Calculated properties

Task: estimate the optB88-vdW//rev-vdW-DF2 result for the surface reaction MoO2Br2* + H* → MoO2Br* + HBr* on the Si-terminated Mo5Si3(110) surface (remark: the same calculation in rev-vdW-DF2 missed its lab check; a much lower path may exist).
Answer: activation barrier from the separately adsorbed reactants 1.97 eV

Q: What does optB88-vdW//rev-vdW-DF2 give for the reaction Ru(dmpd)2* + O* → Ru(CH3C(CH)CHC(CH2)CH3)(dmpd)* + OH* on Ru(0001) precovered with 5.0 O per nm² (1.59 nm² cell, dmpd: 2,4-dimethylpentadienyl) (remark: the same calculation in rev-vdW-DF2 missed its lab check on clean surfaces' barriers)?
A: The activation barrier from the separately adsorbed reactants is 1.22 eV.

Q: What does RPBE//rev-vdW-DF2 give for the reaction Ru(EtCp)* + H* → Ru* + EtCpH* on Al/Ru-terminated RuAl(110) (EtCpH: 1-ethylcyclopentadiene) (remark: DFT didn't follow the whole path)?
A: The activation barrier from the separately adsorbed reactants is 2.61 eV.

Task: estimate the RPBE//rev-vdW-DF2 result for the reaction Ir(EtCp)(cod)* + O* → Ir(EtCp)* + cyclo[CH(O)CH2CH2CHCHCH2CH2CH]* on Ir(211) precovered with 7.7 O per nm² (1.82 nm² cell, cod: 1,5-cyclooctadiene) (remark: the path may rise further; only an estimate, as no saddle converged; further bonds break past the saddle).
Answer: activation barrier from the separately adsorbed reactants 2.70 eV

Q: What does optB88-vdW//rev-vdW-DF2 give for the surface reaction MoOF4(ads) + Al(ads) → MoOF3(ads) + AlF(ads) on Mo(110) bearing 14.3 preadsorbed Al per nm² (lateral cell area: 1.12 nm²) (remark: the same calculation in rev-vdW-DF2 missed its lab check on clean surfaces' barriers; an adsorbed state may be short-lived; it may split as it lands; the saddle has no imaginary mode on a rigid slab)?
A: The activation barrier from the separately adsorbed reactants is 0.62 eV.

Task: estimate the rev-vdW-DF2 result for the reaction Mo(NH2)Br4* + H* → Mo(NH2)Br3* + HBr* on Mo/N-terminated β-Mo2N(001) (remark: this method missed its lab check; the path's real top is probably higher; only an estimate, as no saddle converged).
Answer: activation barrier from the separately adsorbed reactants 2.34 eV

Task: estimate the rev-vdW-DF2 result for the reaction Rh(MeCp)(chd)* + O* → Rh(MeCp)* + cyclo[CH(O)CHCH2CH2CHCH]* on Rh(211) precovered with 7.9 O per nm² (1.78 nm² cell, chd: 1,3-cyclohexadiene) (remark: this method missed its lab check on clean surfaces' barriers; the layer rearranges into a higher form than its reference, and a lower one may exist; an adsorbate's ring lies on the surface, and has nearly left its metal; the barrier may be too low, as DFT didn't follow the whole path; an earlier saddle may be higher).
Answer: activation barrier from the separately adsorbed reactants 1.06 eV

Task: estimate the r2SCAN+rVV10//rev-vdW-DF2 result for the reaction Ir(CH2CHCH2)(CO)3* + H* → Ir(CO)3* + CH3CHCH2* on Si-terminated IrSi(011) (axes b < a < c) (remark: the same calculation in rev-vdW-DF2 missed its lab check; a lower path, on which other bonds change too, may exist; a much lower path may exist).
Answer: activation barrier from the separately adsorbed reactants 1.64 eV

Q: What does r2SCAN+rVV10//rev-vdW-DF2 give for Al(N(CH3)2)3* + NiCl2* → Al(N(CH3)2)3Cl* + NiCl* on the Al-terminated Ni2Al3(10-11) surface (remark: the same calculation in rev-vdW-DF2 missed its lab check)?
A: The activation barrier from the separately adsorbed reactants is 1.26 eV.

Q: What does RPBE//rev-vdW-DF2 give for the reaction AlCl* + H* → Al* + HCl* on Al-terminated D023-ZrAl3(110) (remark: only an estimate, as no saddle converged)?
A: The activation barrier from the separately adsorbed reactants is 1.92 eV.

Task: estimate the RPBE//rev-vdW-DF2 result for the reaction Ni(dmap)2* + H* → Ni(dmap)* + Hdmap* on Ni/Si-terminated NiSi(111) (Hdmap: 1-dimethylamino-2-propanol, dmap: 1-dimethylamino-2-propoxide) (remark: the saddle is only one stage's, and another may be higher; the barrier may be far too high, as the path may not begin at the reactant's lowest pose; DFT didn't follow the whole path).
Answer: activation barrier from the separately adsorbed reactants 3.33 eV

Q: What does optB88-vdW//rev-vdW-DF2 give for the reaction Ti(N(CH3)2)2Cl2* + SiCl3* → Ti(N(CH3)2)2Cl* + SiCl4* on Si/Ti-terminated C54-TiSi2(131) (axes a < b < c) (remark: the same calculation in rev-vdW-DF2 missed its lab check; close to its periodic image, so may depend on the cell's size; only an estimate, as no saddle converged; further bonds break past the saddle; the top lies below the separated reactants or products)?
A: The activation barrier from the separately adsorbed reactants is 1.28 eV.